Formula, Case, Method, Remark, ΔE_des of the gaseous product [eV]
hydroxylated (101) surface of α-cristobalite SiO₂ with 4.9 single silanol groups nm⁻², "etch step (*O)2(*S)SiF + HF(g) + HF(g) → (*O)(*S)SiF2 + *OH + HF(g) (HF breaking the Si-O back bond, with a second HF as the proton's relay; S in place of one of the site's O neighbours), simulation cell with a 1.63 nm² cross-section parallel to the surface", r2SCAN+rVV10, not checked against measurements; a better way to the gas may need less, 0.65